Computed values

OH-terminated a-MoO3 (4.1 OH/nm²) as a model for molybdenum native oxide, reaction Ru(tmm)(CO)3 → Ru(tmm)(CO)2* + CO (Ru(tmm)(CO)3 = tricarbonyl(trimethylenemethane)ruthenium) at a full inhibitor layer of bis(dimethylamino)dimethylsilane (bound by SiMe2(NMe2)2 + H* → SiC4H12N* + C2H7N; 2.0 per nm²), less one molecule per cell,, 1.46 nm² periodic slab, gas held at 10 Pa | transition-state theory on rev-vdW-DF2//r2SCAN+rVV10 (remark: not checked against measurements; an unconfirmed saddle; one patch of a glass that a learned potential made; with estimated vibrations) | log₁₀ of the net reaction rate per surface site (s⁻¹) at 150 °C, side reactions ignored -13.2 | log₁₀ of the net reaction rate per surface site (s⁻¹) at 250 °C, side reactions ignored -10.6 | log₁₀ of the net reaction rate per surface site (s⁻¹) at 350 °C, side reactions ignored -8.8